Computed values

LAK on r2SCAN geometries run on a-In–Ga–Zn–O with cation ratio In:Ga:Zn = 3:2:1, Ga atom (bonded to 4 O; 3.69 Å from the defect) at an O vacancy (charge +2; the missing O was bonded to 1 In and 2 Ga; nearest metals In at 1.9 Å, Ga at 2.2 Å, Ga at 2.7 Å, Ga at 3.4 Å and Ga at 3.5 Å) (remark: such values missed their lab check; a learned potential made the glass; includes a lasting rearrangement of the glass) finished: ⁷¹Ga C_Q = -25.6 MHz
RPBE//rev-vdW-DF2 run on adsorbed TaF5 on Si-terminated TaSi2(10-12) carrying 6.5 pre-adsorbed I per nm², supercell area of 1.53 nm² (remark: the same calculation in rev-vdW-DF2 missed its lab check on clean surfaces; the surface itself rearranges; an adsorbed state may be short-lived; the search may have missed a lower arrangement of the layer; it binds differently on the clean surface) finished: change in E_ads with respect to the pristine surface (positive = less strongly bound) = 0.08 eV